Simulation summary

| Crystal | Space group | System | Method | off-centre shift of vanadium relative to the lattice site [angstrom] |
|---|---|---|---|---|
| zinc-blende GeSi | F-43m, #216 | vanadium on the Si site, ordered model, charge -1, 2 unpaired electrons | DFT (r2SCAN) | 0.00 |
| diamond-cubic Ge | Fd-3m | V on Ge's site, charge -1, 2 unpaired electrons | DFT (r2SCAN) | 0.00 |
| 4H-silicon carbide | P63mc, #186 | vanadium on the Si site, 4H polytype, quasi-cubic (k) Si site, charge -1, 2 unpaired electrons | DFT (r2SCAN) | 0.07 |
| wurtzite ZnO | P63mc | V on Zn's site, charge +3 | DFT (r2SCAN) | 0.02 |